Computed values

- monoclinic CaOsSiO5 in C2/c: r2SCAN heat of formation -2.40 eV per atom
- rhombohedral Rb2TiSb2S6 in R-3: r2SCAN+rVV10 magnetization M 0.00 μB per atom
- zinc-blende gallium mononitride: r2SCAN theoretical smallest valence-to-conduction band separation at the same k-point 2.17 eV [measured: band gap = 3.3 eV (zincblende, 0 K, direct)]
- trigonal SbB2O4F in P3_1: r2SCANh theoretical energy gap 5.62 eV
- cubic NbBe2 in Fd-3m: r2SCAN magnetization M 0.00 μB per atom
- tetragonal Ba3Nb5O10 in I4mm: r2SCAN heat of formation -2.82 eV per atom
- Sr2CoOsO6 in P-1: r2SCAN site magnetic moment (max.) 2.69 Bohr magnetons, μ_0M_s 0.00 T, energetic preference for ferromagnetism over the lowest-lying alternative ordering -148 meV per magnetic atom
- tetragonal NaMn2FeO4 in I-42m: r2SCAN+U site magnetic moment (max.) 4.00 Bohr magnetons, μ_0M_s 0.55 T, energetic preference for ferromagnetism over the lowest-lying alternative ordering -212 meV per magnetic atom
- RaRhO3 in P63/mmc: r2SCAN energy cost of O2 loss 3.51 eV per molecule, weight fraction released as O2 in the first step 2.1 %
- monoclinic SrLa3Co2O8 in Cm: PBE+U theoretical energy gap 1.54 eV
- rhombohedral Th3SbO6 in R3m: HSE06 theoretical energy gap 1.49 eV
- ScRh2Sb in I4/mmm: r2SCAN heat of formation -0.86 eV per atom